Formula  Symmetry  System  Method  Density of states within about 0.4 eV of the Fermi level [states/eV per atom]
Cu2La2P3  P-1  phosphorus-site carbon (8-fold site), 1 out of 12  r²SCAN+SOC  0.294